Calculated properties

Slack's formula on r²SCAN+rVV10's elastic constants predicts that Cs3SbTe3 [R3m, rhombohedral] has a κ_L (Slack, 300 K) of 0.9 W/m-K. Boltzmann equation in PET-MAD, on a structure that the potential relaxed and DFT didn't gives RbTlTe2 [I4/mcm, tetragonal] (temperature: 300) a coherence (tunnelling) conductivity normalised to total κ_L at 300 K (BTE, MLIP force constants) of 6 %, a τ_4ph⁻¹/τ_tot⁻¹ for heat-carrying phonons at T = 300 K (machine-learned potential, Boltzmann equation) of 14 % and a phonon mean free path at which the normalized cumulative κ_L reaches 0.5 (BTE with an MLFF, T = 300 K) of 15.8 nm. HSE06 hybrid DFT predicts that Cu3CdSeI3 [P-3m1, trigonal] has a computed band gap of 2.08 eV. r2SCAN meta-GGA predicts that Si4O5(PO4)2 [P-1, triclinic] has an average volume per atom of 13.7 Å^3/atom. r²SCAN, averaged at 300 K predicts that NaLiMnSe2 [P3m1, trigonal] has an avg. m_h* of 1.19 mₑ. r2SCAN meta-GGA predicts that CaDyS2 [Fd-3m] has an average volume per atom of 21.7 Å^3/atom. r2SCAN meta-GGA gives Cs4MoRe2O12 [I-42d, tetragonal] an average volume per atom of 24.1 Å^3/atom. HSE06 hybrid DFT gives NaGeAs [R3m, rhombohedral] a computed band gap of 0.78 eV. r²SCAN+rVV10 predicts that SrMn2P2 [P-3m1, trigonal] has a calculated density of 4.13 g/cm³ and a cohesive energy (E_coh) of 4.17 eV/atom. a learned potential, Reuss's bound at 300 K, on a structure that the potential relaxed and DFT didn't predicts that Hf2Zr3Ir3N [P63/mcm, hexagonal] has a K_R (300 K, MLIP) of 195.9 GPa. HSE06, of the electrons alone, at long wavelengths predicts that Na2TiO3 [P-1, triclinic] has a RI of 1.902 and a birefringence of 0.269. r²SCAN+rVV10 predicts that NdAuAs2 [I-4m2, tetragonal] has an average volume per atom of 23.2 Å^3/atom. r²SCAN+rVV10 predicts that CsAlSiS4 [C2, monoclinic] has a computed direct band gap of 4.28 eV. rev-vdW-DF2 gives TlOH·H2O [Pc] a net magnetic moment μ of 0.00 μB/atom. r2SCAN meta-GGA gives Tl2AgCuS2 [Pccm, orthorhombic] a calculated density of 7.87 g/cm³, an E_compound − E_competing phases of 37 meV/atom and a cohesive energy (E_coh) of 3.10 eV/atom. phonons alone in PBEsol, at 300 K gives CsAu2Ga [R-3m] an electron MFP at 300 K of 3.5 nm.